Computed values

r2SCAN+rVV10 run on K6Mg5(CO3)8 (R-3m, No. 166) finished: ΔH_f = -2.10 eV/atom